DFT results

TlCu5Se3 [P42/mnm], element: Cu, temperature: 600, vacancies: 4; PET-MAD corrected by r2SCAN, by classical dynamics; log₁₀ D$_{tr}$ of Cu (or upper bound) at 600 K for a vacancy fraction of 4% on its sublattice (classical MD, DFT-corrected potential): -6.09 cm²/s; activation energy of copper self-diffusion with 4% vacancies on the copper sublattice from molecular dynamics with a DFT-corrected interatomic potential: 0.41 eV